First-principles data

[r²SCAN+rVV10] a free-standing (101) film of 8 cation layers cut from polar orthorhombic (Pca21) ZrO2, polar axis c, with 1 × (O replaced by N on the positive face and O replaced by F on the negative face) per 37 Å² cell (remark: not checked against measurements): effective coordination number CN_eff for cation plane 7, starting from the surface with positive polarization charge = 6.5, effective coordination number CN_eff for cation plane 8, starting from the surface with positive polarization charge = 5.1